Simulation summary

When the CNNb2(100) surface [No. 44] (4.5 Å thick) is calculated with r2SCAN (remark: doubtful: it includes the strain energy of another functional's geometry), the surface energy is 2.9 J/m2.
When the Al2Ni(001) surface [No. 71] (12.0 Å thick) is calculated with LDA, the surface energy is 1.8 J/m2.
We ran MACE-MPA-0 (machine-learned potential) on the CaSn(010) surface [No. 63] (17.2 Å thick) and found that its surface energy is 0.4 J/m2.
We ran PET-OMat-S (machine-learned potential) on the Al5As2P3(100) surface [No. 44] (7.9 Å thick) and found that its surface energy is 0.8 J/m2.
When the Mg3O5Zn2(100) surface [No. 12] (13.1 Å thick) is calculated with rigid-ion Morse (force field), the surface energy is 2.8 J/m2.
We ran LDA on the AlCuNi(110) surface [No. 107] (6.2 Å thick) (remark: doubtful: it includes the strain energy of another functional's geometry) and found that its surface energy is 2.0 J/m2.
We ran PET-MAD-S 1.6 (machine-learned potential) on the CN2TiW2(11-20) surface [No. 187] (5.7 Å thick) and found that its surface energy is 3.3 J/m2.
When the PdTiZn2(110) surface [No. 123] (6.4 Å thick) is calculated with PET-OMat-S (machine-learned potential), the surface energy is 1.3 J/m2.
We ran PBE on the (001) surface of B20 PtAl [P213] (7.4 Å film) and found that its surface energy is 1.4 J/m2.
We ran PBEsol on the PdPtSi(100) surface [No. 12] (9.8 Å thick) and found that its surface energy is 1.4 J/m2.
When the (11-20) surface of GaAlN2 [P3m1] (4.7 Å film) is calculated with vdW-DF (remark: doubtful: it includes the strain energy of another functional's geometry), the surface energy is 2.2 J/m2.
We ran WC on the Ge2Si2VW(010) surface [No. 65] (12.0 Å thick) (remark: doubtful: it includes the strain energy of another functional's geometry) and found that its surface energy is 1.9 J/m2.